Computed values

Within r2SCAN, Be₂Am₂SiO₇ (space group P-42₁m) is found to have an electrons per atom (filled shells, Am 6d) of 1.1, a band centre from the valence band top (filled shells, Am 6d) of -4.50 eV, an electrons per atom (filled shells, Am 5f) of 6.2, a band centre from the valence band top (filled shells, Am 5f) of -0.55 eV, an electrons per atom (filled shells, Si 3p) of 0.9 and a band centre from the valence band top (filled shells, Si 3p) of -6.49 eV.
Within r2SCAN, Y2PtIn (space group P4/mmm) is found to have an electrons per atom (filled shells, Y 4d) of 2.0, a band centre from the Fermi level (filled shells, Y 4d) of -2.60 eV, an electrons per atom (filled shells, Pt 5d) of 9.0, a band centre from the Fermi level (filled shells, Pt 5d) of -3.52 eV, an electrons per atom (filled shells, In 5s) of 1.2 and a band centre from the Fermi level (filled shells, In 5s) of -5.72 eV.
La₂SiP (space group Cmcm) was studied in r2SCAN+rVV10, where its electrons per atom (filled shells, La 5d) equals 2.1, its electrons per atom (filled shells, La 4f) equals 0.1, its band centre from the Fermi level (filled shells, La 4f) equals -1.97 eV, its electrons per atom (filled shells, Si 3p) equals 2.8, its band centre from the Fermi level (filled shells, Si 3p) equals -2.58 eV and its electrons per atom (filled shells, P 3p) equals 3.8.
C₉H₁₄EuN₃O₁₀S₃ (space group P-1) was studied in r2SCAN+rVV10, where its electrons per atom (filled shells, S 3p) equals 3.8 and its band centre from the valence band top (filled shells, S 3p) equals -2.40 eV.
Co₂Rh₅Pt₂ (space group C2/m) was studied in r2SCAN, where its electrons per atom (filled shells, Co 3d) equals 7.6, its band centre from the Fermi level (filled shells, Co 3d) equals -2.88 eV, its electrons per atom (filled shells, Rh 4d) equals 8.2, its band centre from the Fermi level (filled shells, Rh 4d) equals -2.89 eV, its electrons per atom (filled shells, Pt 5d) equals 8.9 and its band centre from the Fermi level (filled shells, Pt 5d) equals -3.80 eV.
VW₄Mo (space group P-3m1) was studied in r2SCAN, where its electrons per atom (filled shells, V 3d) equals 3.8, its band centre from the Fermi level (filled shells, V 3d) equals -1.94 eV, its electrons per atom (filled shells, W 5d) equals 4.9, its band centre from the Fermi level (filled shells, W 5d) equals -2.91 eV, its electrons per atom (filled shells, Mo 4d) equals 5.3 and its band centre from the Fermi level (filled shells, Mo 4d) equals -2.85 eV.
C₆H₇BrN₂O₂ (space group Fdd2) was studied in r2SCAN+rVV10, where its electrons per atom (filled shells, N 2p) equals 2.8, its band centre from the valence band top (filled shells, N 2p) equals -7.97 eV, its electrons per atom (filled shells, Br 4p) equals 5.7 and its band centre from the valence band top (filled shells, Br 4p) equals -0.36 eV.
Within r2SCAN, Ti₃AuO (space group Cmcm) is found to have an electrons per atom (filled shells, Ti 3d) of 2.9, a band centre from the Fermi level (filled shells, Ti 3d) of -1.96 eV, an electrons per atom (filled shells, Au 5d) of 9.5, a band centre from the Fermi level (filled shells, Au 5d) of -5.60 eV, an electrons per atom (filled shells, O 2p) of 4.9 and a band centre from the Fermi level (filled shells, O 2p) of -7.85 eV.
Within r2SCAN, gadolinium indate (space group P6₃cm) is found to have an electrons per atom (filled shells, In 5p) of 0.7, a band centre from the valence band top (filled shells, In 5p) of -2.90 eV, an electrons per atom (filled shells, O 2p) of 4.9 and a band centre from the valence band top (filled shells, O 2p) of -1.78 eV.
Cs₃Li₂PuBr₉ (space group P-3m1) was studied in r2SCAN+U, where its electrons per atom (filled shells, Cs 5p) equals 6.0, its band centre from the valence band top (filled shells, Cs 5p) equals -6.88 eV, its electrons per atom (filled shells, Pu 6d) equals 2.4, its electrons per atom (filled shells, Pu 5f) equals 4.9, its band centre from the valence band top (filled shells, Pu 5f) equals -2.24 eV and its electrons per atom (filled shells, Br 4p) equals 5.5.
MnPd₄Au₃ (space group I4/mmm) was studied in r2SCAN, where its electrons per atom (filled shells, Mn 3d) equals 5.4, its band centre from the Fermi level (filled shells, Mn 3d) equals -3.01 eV, its electrons per atom (filled shells, Pd 4d) equals 9.4, its band centre from the Fermi level (filled shells, Pd 4d) equals -2.26 eV, its electrons per atom (filled shells, Au 5d) equals 9.7 and its band centre from the Fermi level (filled shells, Au 5d) equals -4.17 eV.
K₂LiVSe₄ (space group Fddd) was studied in r2SCAN+rVV10, where its electrons per atom (filled shells, K 3p) equals 6.0, its band centre from the valence band top (filled shells, K 3p) equals -13.38 eV, its electrons per atom (filled shells, V 3d) equals 3.8, its band centre from the valence band top (filled shells, V 3d) equals -2.18 eV, its electrons per atom (filled shells, Se 4p) equals 4.8 and its band centre from the valence band top (filled shells, Se 4p) equals -1.82 eV.
Within r2SCAN, CaLaH₅ (space group I4₁md) is found to have an electrons per atom (filled shells, La 5d) of 2.0, a band centre from the valence band top (filled shells, La 5d) of -2.27 eV, an electrons per atom (filled shells, La 4f) of 0.2, a band centre from the valence band top (filled shells, La 4f) of -1.20 eV, an electrons per atom (filled shells, H 1s) of 1.3 and a band centre from the valence band top (filled shells, H 1s) of -2.19 eV.
Within r2SCAN, SmCo₄B₄ (space group P4₂/n) is found to have an electrons per atom (filled shells, Sm 5d) of 2.2, a band centre from the Fermi level (filled shells, Sm 5d) of -3.76 eV, an electrons per atom (filled shells, Co 3d) of 7.8, a band centre from the Fermi level (filled shells, Co 3d) of -2.47 eV, an electrons per atom (filled shells, B 2p) of 2.6 and a band centre from the Fermi level (filled shells, B 2p) of -4.50 eV.
Within r2SCAN, K₂Be(SO₄)₂·2H₂O (space group P2₁/c) is found to have an electrons per atom (filled shells, K 3p) of 6.0, a band centre from the valence band top (filled shells, K 3p) of -10.89 eV, an electrons per atom (filled shells, H 1s) of 0.4, a band centre from the valence band top (filled shells, H 1s) of -7.51 eV, an electrons per atom (filled shells, S 3p) of 1.2 and a band centre from the valence band top (filled shells, S 3p) of -5.94 eV.
Sc₅MgPt₄ (space group P4/mmm) was studied in r2SCAN, where its electrons per atom (filled shells, Sc 3d) equals 1.9, its band centre from the Fermi level (filled shells, Sc 3d) equals -2.64 eV, its electrons per atom (filled shells, Pt 5d) equals 9.0 and its band centre from the Fermi level (filled shells, Pt 5d) equals -3.90 eV.